Calculated properties

amorphous SiO2 on an amorphous InGaZnO4 substrate, Zn atom (bonded to 1 H at 1.90 Å and 3 O at 1.91 to 1.99 Å; bonded to the added H; 1.1 Å into the amorphous InGaZnO4 from the interface) at an O vacancy with added H (charge +1; 0.4 Å into the amorphous SiO2 from the interface) in a stack / HSE06 (remark: one small model of the interface) / intrinsic-atomic-orbital (IAO) charge of Zn (ground state): 1.52 e
amorphous Al2O3 on an amorphous InGaZn4O7 substrate, Zn atom (bonded to 4 O at 1.90 to 2.19 Å; 3.5 Å from the defect's centre; 0.4 Å into the amorphous InGaZn4O7 from the interface) at an O vacancy with added 2 H (charge +4; 1.6 Å into the amorphous Al2O3 from the interface) in a stack / HSE06 (remark: one small model of the interface; includes a wider rearrangement of the stack; atoms move off their sites; the passivant doesn't stay bonded at the defect) / intrinsic-atomic-orbital (IAO) charge of Zn (ground state): 1.51 e
amorphous HfO2 on an amorphous In3GaZn2O8 substrate, Zn atom (bonded to 4 O at 1.94 to 2.04 Å; 2.3 Å into the amorphous In3GaZn2O8 from the interface) in a stack / HSE06 (remark: one small model of the interface) / intrinsic-atomic-orbital (IAO) charge of Zn (ground state): 1.51 e